Computed values

- bronze-phase O<sub>2</sub>Ti, (100)-oriented surface, 11.6 Å thick film: PBE+U calculated band gap 2.95 eV; vs measured: O2Ti (O2Ti (B), C2/m): band gap 3.0 eV (n-type)
- Cs2Pb2Cl3IBr2 in Pmm2: MACE-MPA-0 (machine-learned potential) atomic volume 42.3 A^3/atom
- Cu<sub>6</sub>Zn in R-3m, (11-20)-oriented surface, 3.8 Å thick film: GGA-PBEsol average nearest-neighbor distance 2.432 Å, geometric slab thickness excluding atomic radii 2.661 Å, shortest interatomic contact 2.375 Å
- CoFe, (010) slab, thickness ≈ 8 Å, indexed as {110} in the underlying cubic cell: optB86b-vdW average DOS within approximately ±0.2 eV of the Fermi level 1.018 states/eV per atom, DOS spin polarization near E<sub>F</sub> -68.69 %, maximum atom-resolved spin moment 2.768 Bohr magnetons
- rock-salt SnTe in Fm-3m, neutral Sn-on-Te antisite defect, supercell of 32 atoms: r²SCAN mean radial shift ⟨Δr⟩ of the defect's first neighbours (negative if inward) -0.081 Å, max. displacement of host atoms 0.081 Å
- CGe<sub>5</sub> in Imm2, (100)-oriented surface, 5.7 Å thick film: RPBE WF 4.57 eV
- NbW in Cmmm, (100) surface, 8.0 Å film: WC average DOS within approximately ±0.2 eV of the Fermi level 1.011 states/eV per atom
- Bi<sub>4</sub>S<sub>6</sub>Sb<sub>4</sub>Se<sub>5</sub>Te in Pm: PBE+D3(BJ) average nearest-neighbor distance around Se (CN = 3) 2.933 Å, average nearest-neighbor distance around Te (CN = 3) 3.077 Å
- S<sub>7</sub>SeSn<sub>2</sub>Ti<sub>2</sub> in P3m1, neutral Sn-on-Ti antisite defect (next to 6 S), 36-atom cell, chemical potentials of the pure elements: MACE-MPA-0+D3(BJ) (machine-learned potential) formation enthalpy 2.65 eV
- ordered Hf<sub>0.5</sub>Ti<sub>0.5</sub>Si<sub>2</sub> in F222: PET-OMat-S (machine-learned potential) frequency of the lowest Γ-point optical mode (negative values denote imaginary frequencies) 152.6 cm-1
- Al<sub>2</sub>As<sub>2</sub>GaP in I-4m2, (100)-oriented surface, 8.0 Å thick film: GGA-PBE surface energy σ 0.70 J m⁻²
- CdS<sub>3</sub>Zn<sub>2</sub> in R3, Li atom occupying a Zn lattice site (site 2 of 2), 1/8 substitution: GGA-PBEsol (remark: doubtful: it includes the strain energy of another functional's geometry) substitutional energy 0.44 eV